Calculated properties

At the ωB97M-V//ωB97X-D3(BJ) level, gaseous NbF3 (name: niobium trifluoride) (remark: a ground state's spin is unsure) shows a Nb 4d contribution to the hole orbital after ionisation without geometry relaxation of 80 %, a F 2p contribution to the hole orbital after ionisation without geometry relaxation of 14 %, an ionized-orbital character not attributable to occupied free-atom shells (vertical ionization) of 6 % and an RMS radius of the orbital vacated by vertical ionization of 1.2 Å.
At the ωB97M-V//ωB97X-D3(BJ) level, gaseous NbI3 (name: niobium triiodide) shows a Nb 4d contribution to the hole orbital after ionisation without geometry relaxation of 70 %, an I 5p contribution to the hole orbital after ionisation without geometry relaxation of 27 % and an RMS radius of the orbital vacated by vertical ionization of 1.8 Å.
According to ωB97M-V//ωB97X-D3(BJ), gaseous NbI4 (name: niobium tetraiodide) has a Nb 4d contribution to the hole orbital after ionisation without geometry relaxation of 63 %, an I 5p contribution to the hole orbital after ionisation without geometry relaxation of 33 % and an RMS radius of the orbital vacated by vertical ionization of 1.9 Å.
According to ωB97M-V//ωB97X-D3(BJ), gaseous Nb(NMe2)3 (name: tris(dimethylamido)niobium) has a Nb 4d contribution to the hole orbital after ionisation without geometry relaxation of 83 %, a Nb 5s contribution to the hole orbital after ionisation without geometry relaxation of 6 % and an RMS radius of the orbital vacated by vertical ionization of 1.5 Å.
At the ωB97M-V//ωB97X-D3(BJ) level, gaseous NbO(OH) (name: hydroxooxoniobium) shows a Nb 4d contribution to the hole orbital after ionisation without geometry relaxation of 80 %, an O 2p contribution to the hole orbital after ionisation without geometry relaxation of 11 %, an ionized-orbital character not attributable to occupied free-atom shells (vertical ionization) of 8 % and an RMS radius of the orbital vacated by vertical ionization of 1.4 Å.
At the ωB97M-V//ωB97X-D3(BJ) level, gaseous NbOF2 (name: difluorooxoniobium) shows a Nb 4d contribution to the hole orbital after ionisation without geometry relaxation of 63 %, a Nb 5s contribution to the hole orbital after ionisation without geometry relaxation of 22 %, an O 2p contribution to the hole orbital after ionisation without geometry relaxation of 5 %, a F 2p contribution to the hole orbital after ionisation without geometry relaxation of 4 %, an ionized-orbital character not attributable to occupied free-atom shells (vertical ionization) of 6 % and an RMS radius of the orbital vacated by vertical ionization of 1.4 Å.
At the ωB97M-V//ωB97X-D3(BJ) level, gaseous Nb(NtBu)(OH) (name: (tert-butylimido)(hydroxo)niobium) (remark: a ground state's spin is unsure) shows a Nb 4d contribution to the hole orbital after ionisation without geometry relaxation of 81 %, an O 2p contribution to the hole orbital after ionisation without geometry relaxation of 6 %, a N 2p contribution to the hole orbital after ionisation without geometry relaxation of 5 %, an ionized-orbital character not attributable to occupied free-atom shells (vertical ionization) of 8 % and an RMS radius of the orbital vacated by vertical ionization of 1.4 Å.